DFT results

Nb12IrSn3 in Pmmm
functional: r²SCAN
spectral extent of optical hyperbolicity: 0.00 eV
mean imaginary part of the interband dielectric function from 800 to 2500 nm: 59

FeGa2Se3S in P1
functional: r²SCAN
B/G: 1.75
longitudinal wave speed c_L: 4.03 km s⁻¹
shear sound velocity: 2.30 km s⁻¹
mean sound velocity v_m: 2.55 km s⁻¹
Debye temperature: 265 K
theoretical minimum κ_L: 0.58 W/(m·K)

tetragonal InGa2Sn2 in P4/mbm, no. 127
functional: r²SCAN
calculated density: 6.80 g/cc

monoclinic Ba7Fe6S14 in C2/c, no. 15
functional: r2SCAN+rVV10
net magnetization: 0.00 μB per atom

monoclinic Mn3O(SeO3)3 in C2/m, no. 12
functional: r2SCAN+U
avg. Bader vol. (Mn): 8.9 Å^3
avg. Bader vol. (Se): 16.3 Å^3
avg. Bader vol. (O): 14.7 Å^3

orthorhombic PdAg5Zn6 in Immm, no. 71
functional: r²SCAN
enthalpy of formation: -0.13 eV per atom

cubic Zr6Os7Ga16 in Fm-3m, no. 225
functional: r²SCAN
avg. Bader vol. (Zr): 15.3 Å^3
avg. Bader vol. (Os): 21.6 Å^3
avg. Bader vol. (Ga): 14.3 Å^3

rhombohedral ZnTe6O13 in R-3, no. 148
functional: r²SCAN
electron density-of-states effective mass: 7.7 m0
electron effective density of states (Nc) at 300 K: 5.3e+20 cm⁻³
CB1–CB2 separation: 0.01 eV
m_h: 4.6 m0
DOS effective mass m*_DOS (holes): 9.3 m0
effective density of states at the valence band edge at 300 K: 7.1e+20 cm⁻³

tetragonal ScTi2Ru3 in P4/mmm, no. 123
functional: r²SCAN
average partial charge on scandium by Bader partitioning: 1.48 e
average partial charge on titanium by Bader partitioning: 1.44 e
average partial charge on ruthenium by Bader partitioning: -1.46 e

monoclinic BaZnSn2S6 in C2/c, no. 15
functional: HSE
calculated minimum direct band gap: 2.29 eV
calculated band gap with SOC: 2.29 eV
calculated smallest direct gap including spin–orbit coupling (SOC): 2.29 eV

rhombohedral NpHIBr in R3m, no. 160
functional: r2SCAN+rVV10
principal EFG component V_zz at the H site: -0.42 ×10²¹ V/m²
EFG asymmetry (H): 0.04
absolute value of the nuclear quadrupole coupling constant of hydrogen: 0.029 MHz
position of the highest-frequency peak in the hydrogen NQR spectrum: 0.022 MHz
principal EFG component V_zz at the I site: 8.58 ×10²¹ V/m²
EFG asymmetry (I): 0.02

Sc4NiGe8 in Pmm2
functional: r²SCAN
ρλ along the worst axis: 61.2 ×10⁻¹⁶ Ω m²